First-principles data

gallium nitride (GaN), P$_{N}$-Ca$_{Ga}$, overall spin moment 1 μB when the defect charge is +2, 0 μB when it is +1, metastable arrangement when it is +2
functional: DFT-HSE06
remark: it has rearranged away from the named sites; one charge is never the lowest (negative U); such values missed their lab check
relaxation energy (charge +2, from the geometry of charge +1): 0.57 eV
Huang Rhys factor (charge +2, from the geometry of charge +1): 17
effective phonon energy (charge +2, along the +2/+1 configuration coordinate): 28 meV
relaxation energy (charge +1, from the geometry of charge +2): 0.77 eV
Huang Rhys factor (charge +1, from the geometry of charge +2): 20
effective phonon energy (charge +1, along the +2/+1 configuration coordinate): 33 meV

polar o-phase (Pca21) HfO$_2$ (001) layer between two grounded Co-terminated CoSi$_2$ (001) contacts, 8 cation planes thick, fluorite-type CoSi2 strained to fit the film, abrupt single-domain model, polarization counted from cubic fluorite, polarized from bottom to top, with one O moved from the film's outermost layer into the electrode at the bottom interface, one per 52 Å², neutral cell
functional: r²SCAN+rVV10
remark: not checked against measurements; the electrode is strained by up to 5.6%
number of electrons that the defect gives the bottom electrode's own atoms (Bader): -0.95
number of electrons that the defect gives the top electrode's own atoms (Bader): 0.25
Bader charge of the moved O: -1.54 e
depth of the moved O past the electrode's first metal plane: 1.13 Å

monoclinic HfO$_2$, In$_{Hf}$-C$_{O}$, charge 0, spin 1/2, on the O site with 3 Hf at a mean 2.08 Å, about C1 symmetry, nucleus: In with 5 O at 2.05 to 2.42 Å and 1 C at 2.10 Å, part of the defect, 2.1 Å from the atom with the most spin
functional: DFT-HSE06
remark: the isotropic part lacks core polarization
isotropic ¹¹⁵In hyperfine coupling a: -361 MHz
axial ¹¹⁵In hyperfine coupling b (A∥ = a + 2b): 6.89 MHz

amorphous oxide with a metal composition of In:Ga:Zn = 4:1:1, In atom (bonded to 5 O; 3.57 Å from the defect) at an O vacancy (charge +2; the missing O was bonded to 3 In and 1 Ga; nearest metals Ga at 2.3 Å, In at 2.6 Å, In at 2.6 Å, In at 2.6 Å and Zn at 2.7 Å)
functional: LAK on r²SCAN geometries
remark: such values missed their lab check, which had only other elements; a learned potential made the glass
quadrupole coupling C_Q of ¹¹⁵In: 185 MHz